Relaxed structures from a DFT study of a Si dangling bond (backed by two Si and one Ge, a centre of the Pb family) near the interface of SiO2 on Si0.75Ge0.25(001) strained to Si

They can include metastable forms and reference structures, such as a clean host or a free molecule. Learned potentials proposed many of the starting structures, and made any amorphous part.

A reaction's end (Ge20H9NO69Si113), relaxed in r2SCAN:
212
Lattice="10.8886 0 0 0 10.8886 0 0.5327 0.1803 30.2467" pbc="T T T"
O 8.332 2.704 0.242
O 2.819 8.192 0.15
Si 4.401 4.11 0.638
Si 1.661 7.097 0.593
Si 3.941 9.314 0.624
Si 1.286 1.27 0.703
Si 9.145 9.098 0.745
Si 7.253 1.561 0.755
Si 9.449 3.771 0.832
Si 7.456 7.372 0.754
Si 2.812 5.41 1.845
Si 5.585 8.198 1.936
Si 2.832 0.036 1.965
Si 5.687 2.766 2.048
Si 8.327 5.519 1.959
Si 0.1 8.199 1.962
Si 8.293 10.846 2.089
Si 0.05 2.598 2.172
Si 4.219 1.401 3.319
Si 1.501 4.065 3.313
Si 4.206 6.771 3.253
Si 1.474 9.551 3.337
Si 7.004 4.148 3.39
Si 9.703 6.802 3.369
Si 6.854 9.547 3.401
Si 9.614 1.272 3.514
Si 2.873 8.169 4.646
Si 2.879 2.757 4.704
Ge 5.537 5.444 4.736
Si 8.299 8.184 4.702
Si 8.314 2.753 4.773
Ge 0.142 5.407 4.753
Ge 0.127 10.817 4.835
Ge 5.511 10.908 4.782
Ge 1.521 1.394 6.143
Si 4.193 4.076 6.149
Ge 1.538 6.831 6.121
Ge 6.946 6.838 6.137
Si 4.157 9.497 6.131
Ge 6.932 1.408 6.168
Si 9.664 4.057 6.172
Si 9.611 9.474 6.183
Si 5.549 2.754 7.541
Si 2.87 5.445 7.533
Si 8.305 5.428 7.512
Si 5.545 8.192 7.52
Si 11.005 8.151 7.523
Si 2.847 10.87 7.521
Si 8.295 10.885 7.538
Si 11.017 2.724 7.55
Si 4.186 1.377 8.862
Si 9.639 1.369 8.909
Si 1.514 4.07 8.887
Si 6.95 4.082 8.89
Si 4.206 6.829 8.902
Si 9.652 6.789 8.872
Si 1.48 9.513 8.877
Si 6.917 9.535 8.887
Si 8.297 8.161 10.21
Si 2.883 2.736 10.26
Si 8.299 2.746 10.284
Ge 5.573 5.436 10.282
Ge 11.002 5.404 10.266
Si 2.849 8.199 10.267
Ge 5.524 10.909 10.262
Ge 11.001 10.861 10.284
Si 9.605 9.472 11.63
Ge 1.533 1.374 11.674
Ge 6.888 1.418 11.695
Si 4.217 4.064 11.683
Si 9.652 4.066 11.698
Ge 1.512 6.793 11.669
Ge 6.975 6.831 11.686
Si 4.162 9.566 11.675
Si 11.038 2.723 13.041
Si 10.939 8.109 13.005
Si 5.55 8.23 12.986
Si 8.233 10.825 12.962
Si 2.909 5.425 13.058
Si 8.331 5.434 13.091
Si 2.859 10.908 13.128
Si 5.534 2.785 13.157
Si 9.604 1.292 14.236
Si 1.424 9.437 14.315
Si 1.552 4.059 14.409
Si 4.267 6.871 14.361
Si 6.895 9.523 14.393
Si 6.968 4.144 14.502
Si 9.643 6.805 14.493
Si 4.183 1.421 14.559
Si 10.888 10.756 15.576
Si 8.37 2.657 15.686
Si 2.813 8.149 15.686
Ge 11.084 5.42 15.817
Si 8.253 8.212 15.792
Ge 5.763 5.747 15.854
Ge 5.609 10.911 15.861
Si 3.017 2.975 15.95
O 1.037 0.897 16.32
Si 10.057 3.632 16.979
Si 3.997 9.61 17.042
Si 7.292 1.171 17.132
Si 4.191 4.612 17.09
Si 1.802 6.59 17.126
Si 9.395 9.762 17.064
O 2.3 2.629 17.449
Si 0.786 2.024 17.456
Ge 6.904 7.22 17.508
H 3.034 10.624 17.542
O 8.368 10.922 17.637
O 3.011 5.619 17.661
H 9.609 4.002 18.333
O 6.777 2.021 18.427
O 4.983 3.982 18.365
O 9.976 8.977 18.384
O 1.096 7.245 18.452
Si 5.31 8.616 18.67
O 11.2 1.24 18.796
Si 6.292 3.407 19.108
O 7.513 4.483 19.148
O 9.571 6.426 19.172
Si 10.594 7.69 19.153
Si 7.982 6.038 19.37
O 5.955 9.901 19.483
H 2.654 10.455 19.536
H 2.334 8.861 19.631
O 4.922 7.493 19.818
N 2.939 9.594 19.983
Si 10.856 1.333 20.371
O 5.821 3.084 20.606
O 10.982 8.203 20.643
O 9.263 1.297 20.712
O 0.629 2.701 20.885
O 7.758 6.32 20.97
H 2.701 9.713 20.96
Si 5.612 10.448 20.976
O 0.58 10.874 21.047
O 4.56 0.789 21.073
O 3.229 3.002 21.242
Si 4.664 7.683 21.413
Si 4.68 2.357 21.481
O 6.968 0.189 21.574
O 1.612 5.049 21.601
Si 10.807 9.496 21.604
O 3.118 7.315 21.742
Si 8.531 0.35 21.822
Si 1.759 3.425 21.78
O 9.221 9.768 21.786
O 5.089 9.188 21.864
O 5.564 6.656 22.273
Si 7.069 6.097 22.424
Si 2.362 6.13 22.545
O 7.034 4.536 22.881
O 5.181 2.567 23.009
O 0.651 9.208 23.002
O 8.751 0.993 23.282
O 1.47 2.917 23.283
O 3.463 5.263 23.353
O 1.36 6.769 23.63
O 7.813 6.952 23.584
Si 6.207 3.51 23.839
H 1.95 3.296 24.028
Si 0.67 8.115 24.189
O 10.072 7.744 24.629
Si 8.088 1.208 24.733
O 7.183 2.549 24.694
O 5.356 4.398 24.894
Si 3.922 5.131 24.886
Si 8.608 7.207 24.968
O 7.198 10.787 25.133
O 1.456 8.727 25.44
O 2.758 4.201 25.541
O 4.027 6.583 25.571
O 9.313 1.438 25.763
O 8.709 5.794 25.767
O 7.931 8.347 25.909
O 5.422 8.84 25.948
Si 6.875 9.554 26.145
H 2.89 10.665 26.19
O 0.753 2.696 26.385
Si 4.535 7.671 26.658
Si 2.176 9.48 26.675
Si 2.031 3.573 26.841
Si 10.155 2.237 26.88
O 9.354 3.606 27.239
Si 8.961 5.182 27.244
O 3.243 8.409 27.302
O 3.107 2.624 27.581
O 6.923 10.193 27.64
O 5.274 4.165 27.654
O 1.622 4.799 27.801
O 5.404 6.846 27.76
O 1.07 9.95 27.763
O 10.171 6.034 27.938
O 5.367 1.456 27.967
O 10.355 1.195 28.111
O 7.595 5.354 28.082
Si 4.561 2.828 28.252
Si 6.011 5.454 28.335
Si 6.152 0.241 28.713
Si 0.579 5.539 28.785
Si 11.022 10.767 28.798
O 9.91 9.752 29.412
O 1.381 6.743 29.506
O 5.102 10.201 29.529
H 7.705 7.325 29.565
O 7.221 0.943 29.693
O 4.417 3.12 29.841
O 10.929 4.457 29.849
O 5.747 5.377 29.94
H 2.338 2.404 29.967
O 0.976 0.329 30.097

A reaction's end (Ge20H9NO69Si113), relaxed in r2SCAN:
212
Lattice="10.8886 0 0 0 10.8886 0 0.5327 0.1803 30.2467" pbc="T T T"
O 8.337 2.709 0.243
O 2.827 8.197 0.151
Si 4.419 4.109 0.634
Si 1.672 7.099 0.594
Si 3.948 9.319 0.627
Si 1.295 1.275 0.707
Si 9.156 9.099 0.743
Si 7.261 1.563 0.755
Si 9.454 3.774 0.835
Si 7.465 7.375 0.752
Si 2.826 5.412 1.84
Si 5.593 8.201 1.935
Si 2.839 0.04 1.968
Si 8.333 5.523 1.961
Si 0.109 8.201 1.962
Si 5.696 2.766 2.051
Si 8.303 10.848 2.087
Si 0.056 2.601 2.174
Si 4.226 1.405 3.321
Si 1.511 4.069 3.309
Si 4.215 6.775 3.251
Si 1.48 9.555 3.338
Si 7.011 4.152 3.391
Si 9.71 6.806 3.369
Si 6.862 9.551 3.399
Si 9.62 1.275 3.515
Si 2.881 8.172 4.645
Si 2.885 2.763 4.703
Ge 5.543 5.448 4.736
Si 8.306 8.189 4.702
Si 8.32 2.757 4.773
Ge 0.15 5.411 4.751
Ge 0.133 10.821 4.835
Ge 5.519 10.911 4.781
Ge 1.525 1.401 6.142
Si 4.198 4.082 6.148
Ge 1.544 6.837 6.12
Ge 6.952 6.843 6.136
Si 4.163 9.502 6.13
Ge 6.937 1.413 6.167
Si 9.67 4.063 6.169
Si 9.617 9.48 6.183
Si 0.132 2.733 7.549
Si 5.554 2.76 7.54
Si 8.311 5.433 7.511
Si 2.876 5.452 7.532
Si 5.551 8.197 7.519
Si 11.012 8.156 7.521
Si 2.852 10.877 7.517
Si 8.299 10.89 7.537
Si 4.187 1.385 8.859
Si 9.642 1.378 8.907
Si 1.517 4.079 8.887
Si 6.954 4.088 8.888
Si 4.211 6.835 8.902
Si 9.658 6.796 8.87
Si 1.486 9.52 8.873
Si 6.921 9.541 8.886
Si 8.303 8.168 10.208
Si 2.884 2.744 10.258
Si 8.299 2.752 10.284
Ge 5.577 5.44 10.281
Ge 11.008 5.416 10.267
Si 2.857 8.209 10.264
Ge 5.523 10.914 10.258
Ge 11.007 10.871 10.277
Si 9.609 9.487 11.623
Ge 1.538 1.379 11.672
Ge 6.879 1.425 11.692
Si 4.216 4.071 11.682
Si 9.656 4.073 11.692
Ge 1.518 6.811 11.668
Ge 6.98 6.838 11.681
Si 4.167 9.574 11.678
Si 11.039 2.728 13.034
Si 10.951 8.138 13.002
Si 5.561 8.239 12.985
Si 8.222 10.827 12.952
Si 2.916 5.443 13.054
Si 8.335 5.441 13.084
Si 2.865 10.918 13.133
Si 5.518 2.782 13.161
Si 9.587 1.302 14.216
Si 1.43 9.461 14.333
Si 1.556 4.071 14.391
Si 4.274 6.891 14.363
Si 6.896 9.531 14.401
Si 6.961 4.145 14.48
Si 9.653 6.825 14.468
Si 4.18 1.415 14.585
Si 10.863 10.781 15.568
Si 8.348 2.66 15.67
Si 2.825 8.167 15.7
Ge 11.101 5.454 15.782
Ge 5.765 5.739 15.842
Si 8.277 8.222 15.784
Ge 5.594 10.883 15.894
Si 2.999 2.988 15.953
O 0.961 0.999 16.285
Si 9.999 3.717 16.93
Si 7.289 1.164 17.129
Si 4.2 4.607 17.087
Si 1.818 6.594 17.118
Si 4.001 9.568 17.129
Si 9.407 9.763 17.08
H 2.195 0.135 17.437
Si 0.701 2.126 17.433
O 2.232 2.692 17.441
Ge 6.972 7.162 17.492
O 3.026 5.62 17.649
O 8.366 10.916 17.641
N 2.88 10.53 17.988
H 9.554 4.094 18.279
O 6.786 2.016 18.43
O 5.002 3.987 18.362
O 1.099 7.218 18.436
O 9.981 8.967 18.395
Si 5.394 8.535 18.643
O 11.107 1.311 18.749
H 3.179 0.198 18.776
Si 6.302 3.4 19.115
O 7.527 4.468 19.187
O 9.596 6.422 19.206
Si 10.627 7.686 19.161
Si 8.016 6.018 19.391
O 5.939 9.856 19.489
O 4.856 7.495 19.805
H 2.67 9.345 20.057
Si 10.852 1.314 20.343
O 5.817 3.073 20.606
O 11.026 8.179 20.647
O 9.269 1.258 20.729
H 2.821 9.602 20.735
O 0.631 2.667 20.886
O 4.602 0.761 21.04
O 7.757 6.328 20.979
Si 5.64 10.407 20.989
O 0.626 10.851 20.953
O 3.228 2.954 21.248
Si 4.622 7.647 21.407
Si 4.687 2.327 21.479
O 1.595 4.998 21.622
Si 10.894 9.489 21.584
O 7.007 10.973 21.608
O 3.091 7.261 21.74
Si 8.57 0.303 21.849
Si 1.758 3.377 21.791
O 5.018 9.168 21.837
O 9.308 9.75 21.823
O 5.547 6.635 22.254
Si 7.053 6.087 22.424
Si 2.339 6.09 22.555
O 7.025 4.522 22.869
O 5.195 2.53 23.005
O 0.752 9.216 22.983
O 8.761 0.976 23.298
O 1.477 2.859 23.293
O 3.452 5.235 23.36
O 1.341 6.742 23.638
O 7.761 6.944 23.601
Si 6.21 3.492 23.832
H 1.952 3.245 24.037
Si 0.674 8.116 24.162
O 10.041 7.793 24.523
Si 8.094 1.201 24.744
O 7.193 2.544 24.693
O 5.355 4.378 24.886
Si 3.924 5.115 24.889
Si 8.613 7.221 24.948
O 7.199 10.784 25.143
O 1.412 8.687 25.462
O 2.765 4.189 25.553
O 4.037 6.572 25.564
O 8.769 5.813 25.749
O 9.314 1.435 25.778
O 7.948 8.346 25.916
O 5.434 8.829 25.948
H 2.871 10.64 26.133
Si 6.884 9.546 26.152
O 0.76 2.688 26.392
Si 4.536 7.664 26.653
Si 2.164 9.468 26.659
Si 10.159 2.24 26.887
Si 2.037 3.565 26.852
O 9.366 3.616 27.234
Si 8.98 5.195 27.231
O 3.243 8.408 27.286
O 3.112 2.616 27.592
O 5.281 4.161 27.649
O 6.929 10.183 27.648
O 1.628 4.793 27.809
O 5.394 6.842 27.766
O 1.084 9.966 27.761
O 10.181 6.041 27.947
O 5.379 1.455 27.962
O 7.599 5.372 28.043
O 10.358 1.204 28.123
Si 4.571 2.824 28.252
Si 6.019 5.453 28.325
Si 6.16 0.241 28.714
Si 0.588 5.541 28.791
Si 11.032 10.773 28.8
O 9.924 9.753 29.411
O 1.393 6.745 29.507
O 5.107 10.209 29.532
H 7.715 7.324 29.563
O 7.23 0.945 29.693
O 4.434 3.116 29.841
O 10.937 4.461 29.856
O 5.774 5.367 29.933
H 2.348 2.412 29.974
O 0.987 0.334 30.099

A reaction's end (Ge20H9NO69Si113), relaxed in HSE06:
212
Lattice="10.8886 0 0 0 10.8886 0 0.5327 0.1803 30.2467" pbc="T T T"
O 2.828 8.186 0.177
O 8.33 2.708 0.272
Si 4.412 4.118 0.646
Si 1.671 7.092 0.614
Si 3.947 9.309 0.647
Si 1.293 1.263 0.717
Si 7.254 1.561 0.773
Si 7.469 7.373 0.783
Si 9.159 9.101 0.762
Si 9.449 3.771 0.856
Si 2.827 5.413 1.862
Si 2.829 0.025 1.983
Si 8.33 5.517 1.984
Si 0.106 8.194 1.977
Si 5.592 8.196 1.955
Si 5.686 2.764 2.058
Si 8.297 10.845 2.102
Si 0.057 2.593 2.182
Si 4.217 1.399 3.327
Si 1.51 4.061 3.319
Si 4.213 6.772 3.269
Si 7.003 4.144 3.402
Si 9.708 6.802 3.383
Si 1.476 9.543 3.353
Si 6.86 9.546 3.411
Si 9.617 1.272 3.524
Si 2.882 2.755 4.71
Ge 5.539 5.441 4.747
Si 2.878 8.166 4.657
Si 8.303 8.184 4.709
Si 8.316 2.752 4.778
Ge 0.148 5.402 4.759
Ge 0.128 10.813 4.843
Ge 5.513 10.907 4.786
Ge 1.523 1.393 6.149
Ge 1.541 6.828 6.129
Ge 6.949 6.837 6.144
Si 4.159 9.496 6.137
Ge 6.934 1.406 6.172
Si 4.193 4.073 6.156
Si 9.666 4.055 6.175
Si 9.611 9.472 6.19
Si 5.55 2.753 7.543
Si 2.872 5.442 7.538
Si 8.308 5.425 7.514
Si 11.006 8.148 7.524
Si 5.546 8.192 7.523
Si 2.849 10.868 7.523
Si 8.295 10.882 7.541
Si 11.016 2.723 7.553
Si 4.186 1.377 8.86
Si 9.637 1.369 8.907
Si 1.514 4.067 8.886
Si 6.951 4.08 8.887
Si 4.205 6.83 8.901
Si 9.652 6.788 8.87
Si 1.481 9.51 8.873
Si 6.918 9.533 8.886
Si 8.297 8.159 10.204
Si 2.883 2.735 10.254
Si 8.297 2.745 10.28
Ge 5.573 5.435 10.275
Ge 11.002 5.404 10.262
Si 2.847 8.198 10.263
Ge 5.525 10.908 10.259
Ge 11 10.859 10.277
Si 9.603 9.47 11.621
Ge 1.533 1.372 11.665
Ge 6.887 1.418 11.693
Si 4.215 4.062 11.673
Si 9.648 4.065 11.69
Ge 1.51 6.793 11.668
Ge 6.973 6.832 11.679
Si 4.158 9.567 11.667
Si 11.034 2.723 13.026
Si 2.909 5.422 13.047
Si 10.934 8.113 12.999
Si 5.543 8.23 12.974
Si 8.234 10.819 12.953
Si 5.527 2.786 13.148
Si 8.327 5.433 13.079
Si 2.857 10.906 13.12
Si 9.607 1.291 14.22
Si 4.262 6.87 14.348
Si 1.422 9.44 14.308
Si 1.546 4.056 14.389
Si 6.888 9.519 14.376
Si 4.175 1.421 14.546
Si 6.961 4.145 14.485
Si 9.632 6.808 14.477
Si 10.88 10.756 15.565
Si 8.366 2.655 15.656
Si 2.811 8.147 15.673
Ge 11.08 5.421 15.787
Ge 5.759 5.75 15.841
Si 8.232 8.203 15.778
Ge 5.606 10.91 15.841
Si 3.002 2.972 15.933
O 1.016 0.88 16.34
Si 10.047 3.636 16.944
Si 3.998 9.609 17.024
Si 9.377 9.755 17.035
Si 7.291 1.175 17.107
Si 4.18 4.609 17.068
Si 1.794 6.585 17.105
Si 0.771 2.032 17.446
O 2.284 2.631 17.426
Ge 6.887 7.221 17.506
H 3.035 10.625 17.515
O 3.001 5.615 17.636
O 8.363 10.923 17.605
O 4.98 3.982 18.337
H 9.583 4.019 18.288
O 9.963 8.965 18.346
O 6.777 2.033 18.393
O 1.078 7.238 18.424
Si 5.291 8.62 18.672
O 11.181 1.289 18.804
Si 6.283 3.407 19.087
O 7.5 4.485 19.142
Si 10.582 7.69 19.128
O 9.559 6.429 19.166
Si 7.974 6.035 19.37
O 5.947 9.898 19.481
H 2.666 10.433 19.466
H 2.336 8.847 19.625
O 4.917 7.493 19.816
N 2.949 9.588 19.942
Si 10.851 1.344 20.38
O 5.802 3.076 20.577
O 10.975 8.216 20.608
O 9.264 1.301 20.733
O 0.624 2.7 20.919
H 2.729 9.746 20.916
O 7.762 6.308 20.972
Si 5.612 10.441 20.973
O 0.581 10.873 21.021
O 4.565 0.783 21.072
O 3.223 2.99 21.253
Si 4.665 7.68 21.41
Si 4.678 2.351 21.471
O 6.973 0.168 21.569
O 1.614 5.039 21.629
Si 10.811 9.499 21.581
O 3.123 7.301 21.741
Si 8.531 0.341 21.828
Si 1.762 3.418 21.803
O 9.23 9.768 21.779
O 5.076 9.188 21.858
O 5.576 6.666 22.268
Si 7.073 6.098 22.426
Si 2.366 6.13 22.557
O 7.023 4.54 22.886
O 5.192 2.563 22.991
O 0.659 9.204 22.974
O 8.74 0.969 23.293
O 1.485 2.907 23.305
O 3.465 5.271 23.369
O 1.368 6.783 23.635
O 7.816 6.944 23.591
Si 6.203 3.505 23.834
H 1.951 3.296 24.049
Si 0.671 8.131 24.175
O 10.071 7.763 24.607
Si 8.086 1.209 24.741
O 7.181 2.546 24.684
O 5.341 4.371 24.896
Si 3.923 5.126 24.898
Si 8.617 7.219 24.967
O 7.195 10.798 25.164
O 1.444 8.758 25.425
O 2.749 4.213 25.557
O 4.051 6.574 25.579
O 9.314 1.458 25.758
O 8.739 5.817 25.778
O 7.939 8.36 25.903
O 5.432 8.835 25.972
Si 6.879 9.557 26.163
H 2.894 10.671 26.193
O 0.758 2.696 26.404
Si 4.537 7.666 26.668
Si 2.171 9.487 26.668
Si 10.155 2.242 26.883
Si 2.033 3.576 26.857
O 9.361 3.615 27.24
Si 8.973 5.192 27.251
O 3.232 8.404 27.283
O 3.119 2.636 27.588
O 5.298 4.158 27.668
O 6.917 10.192 27.66
O 1.619 4.789 27.826
O 5.391 6.839 27.779
O 1.071 9.954 27.761
O 5.363 1.455 27.998
O 10.18 6.031 27.96
O 10.346 1.186 28.101
O 7.601 5.372 28.074
Si 4.568 2.834 28.266
Si 6.019 5.455 28.344
Si 6.153 0.241 28.736
Si 0.583 5.534 28.809
Si 11.024 10.768 28.797
O 9.927 9.752 29.431
O 1.393 6.729 29.532
H 7.722 7.316 29.596
O 5.113 10.203 29.561
O 7.223 0.945 29.711
O 4.411 3.141 29.849
O 10.925 4.463 29.876
O 5.766 5.374 29.948
H 2.378 2.397 30.003
O 0.982 0.348 30.085

A reaction's end (Ge20H9NO69Si113), relaxed in HSE06:
212
Lattice="10.8886 0 0 0 10.8886 0 0.5327 0.1803 30.2467" pbc="T T T"
O 2.835 8.19 0.177
O 8.334 2.711 0.272
Si 4.425 4.117 0.643
Si 1.68 7.093 0.614
Si 3.953 9.312 0.649
Si 1.3 1.265 0.717
Si 7.261 1.562 0.772
Si 7.476 7.375 0.781
Si 9.167 9.102 0.761
Si 9.454 3.772 0.858
Si 2.838 5.414 1.858
Si 2.835 0.028 1.984
Si 8.335 5.52 1.985
Si 0.114 8.196 1.977
Si 5.599 8.198 1.953
Si 5.693 2.764 2.059
Si 8.305 10.847 2.1
Si 0.062 2.594 2.182
Si 4.222 1.402 3.327
Si 1.517 4.064 3.315
Si 4.219 6.776 3.267
Si 7.008 4.147 3.402
Si 9.713 6.805 3.382
Si 1.482 9.546 3.353
Si 6.867 9.549 3.409
Si 9.622 1.274 3.523
Si 2.887 2.76 4.709
Ge 5.544 5.445 4.746
Si 2.884 8.169 4.655
Si 8.31 8.188 4.708
Si 8.322 2.755 4.777
Ge 0.155 5.406 4.755
Ge 0.133 10.817 4.843
Ge 5.519 10.91 4.785
Ge 1.526 1.399 6.147
Ge 1.547 6.832 6.126
Ge 6.955 6.842 6.142
Si 4.165 9.5 6.135
Ge 6.938 1.411 6.171
Si 4.197 4.079 6.155
Si 9.671 4.06 6.172
Si 9.616 9.476 6.19
Si 5.554 2.758 7.541
Si 2.877 5.447 7.536
Si 8.313 5.43 7.511
Si 5.551 8.197 7.522
Si 11.012 8.153 7.521
Si 2.853 10.874 7.519
Si 8.299 10.887 7.539
Si 11.019 2.731 7.551
Si 4.187 1.384 8.856
Si 9.64 1.377 8.904
Si 1.516 4.076 8.885
Si 6.956 4.085 8.884
Si 4.21 6.834 8.9
Si 9.657 6.794 8.867
Si 1.486 9.517 8.869
Si 6.922 9.539 8.885
Si 8.303 8.166 10.201
Si 2.884 2.743 10.251
Si 8.297 2.749 10.279
Ge 5.578 5.438 10.273
Ge 11.008 5.415 10.262
Si 2.854 8.207 10.259
Ge 5.524 10.913 10.254
Ge 11.005 10.868 10.27
Si 9.607 9.485 11.615
Ge 1.538 1.376 11.663
Ge 6.878 1.424 11.69
Si 4.215 4.07 11.673
Si 9.652 4.072 11.682
Ge 1.517 6.81 11.665
Ge 6.978 6.837 11.673
Si 4.162 9.574 11.669
Si 8.223 10.821 12.944
Si 11.036 2.728 13.017
Si 2.917 5.44 13.044
Si 10.947 8.141 12.994
Si 5.554 8.239 12.971
Si 8.332 5.438 13.071
Si 2.863 10.915 13.123
Si 5.512 2.783 13.151
Si 9.591 1.3 14.2
Si 1.43 9.462 14.325
Si 1.552 4.067 14.37
Si 4.269 6.892 14.351
Si 6.887 9.528 14.385
Si 6.956 4.145 14.464
Si 9.645 6.826 14.45
Si 4.173 1.414 14.571
Si 8.345 2.656 15.641
Si 10.857 10.778 15.555
Si 2.823 8.166 15.691
Ge 11.098 5.452 15.752
Ge 5.763 5.741 15.826
Si 8.258 8.211 15.765
Si 2.985 2.985 15.932
Ge 5.589 10.883 15.876
O 0.947 0.972 16.311
Si 9.993 3.716 16.896
Si 9.391 9.754 17.048
Si 7.289 1.166 17.104
Si 4.191 4.603 17.062
Si 1.812 6.588 17.098
Si 4.003 9.566 17.121
Si 0.692 2.129 17.426
O 2.22 2.694 17.414
H 2.187 0.117 17.458
Ge 6.966 7.156 17.485
O 3.019 5.615 17.623
O 8.363 10.915 17.607
N 2.893 10.524 17.989
H 9.532 4.109 18.233
O 5.004 3.983 18.328
O 6.788 2.024 18.398
O 1.083 7.206 18.411
O 9.971 8.951 18.351
Si 5.394 8.536 18.64
H 3.196 0.183 18.779
O 11.097 1.36 18.765
Si 6.295 3.398 19.091
Si 10.617 7.685 19.134
O 7.519 4.465 19.175
O 9.588 6.423 19.2
Si 8.014 6.01 19.388
O 5.938 9.854 19.484
O 4.858 7.502 19.804
H 2.659 9.377 20.079
Si 10.844 1.336 20.355
O 5.797 3.071 20.575
O 11.018 8.2 20.61
O 9.265 1.276 20.746
H 2.812 9.623 20.762
O 0.623 2.677 20.919
O 0.613 10.863 20.942
O 4.602 0.762 21.026
O 7.761 6.31 20.976
Si 5.639 10.409 20.98
O 3.221 2.949 21.254
Si 4.631 7.654 21.405
Si 4.683 2.326 21.463
O 1.602 4.999 21.645
Si 10.883 9.497 21.559
O 7.004 10.976 21.595
O 3.105 7.255 21.738
Si 8.564 0.303 21.846
Si 1.76 3.379 21.811
O 5.015 9.177 21.83
O 9.299 9.753 21.796
O 5.568 6.66 22.254
Si 7.064 6.09 22.426
Si 2.347 6.099 22.564
O 7.011 4.529 22.876
O 5.202 2.527 22.982
O 0.732 9.217 22.958
O 8.752 0.947 23.305
O 1.493 2.86 23.312
O 3.456 5.25 23.375
O 1.35 6.765 23.635
O 7.79 6.934 23.6
Si 6.202 3.486 23.825
H 1.952 3.259 24.055
Si 0.676 8.136 24.152
O 10.053 7.804 24.539
Si 8.091 1.2 24.747
O 7.189 2.538 24.675
O 5.337 4.345 24.888
Si 3.924 5.111 24.9
Si 8.625 7.228 24.952
O 7.196 10.794 25.17
O 1.424 8.732 25.433
O 2.752 4.204 25.566
O 4.064 6.561 25.576
O 9.314 1.455 25.769
O 8.786 5.83 25.765
O 7.948 8.356 25.906
O 5.439 8.826 25.972
Si 6.884 9.55 26.168
H 2.886 10.654 26.165
O 0.764 2.688 26.409
Si 4.539 7.659 26.665
Si 2.166 9.476 26.658
Si 10.159 2.242 26.887
Si 2.037 3.568 26.865
O 9.371 3.622 27.236
Si 8.989 5.201 27.24
O 3.232 8.397 27.273
O 3.124 2.629 27.595
O 5.304 4.155 27.664
O 6.922 10.184 27.665
O 1.623 4.783 27.832
O 5.387 6.836 27.783
O 1.077 9.957 27.757
O 5.373 1.453 27.995
O 7.605 5.383 28.045
O 10.188 6.036 27.966
O 10.349 1.189 28.109
Si 4.577 2.83 28.266
Si 6.028 5.453 28.337
Si 6.161 0.24 28.736
Si 0.59 5.534 28.813
Si 11.033 10.77 28.797
O 9.937 9.753 29.431
O 1.403 6.729 29.532
H 7.73 7.316 29.594
O 5.117 10.207 29.563
O 7.23 0.945 29.711
O 4.424 3.138 29.848
O 10.931 4.466 29.882
O 5.788 5.366 29.943
H 2.385 2.403 30.007
O 0.994 0.348 30.082
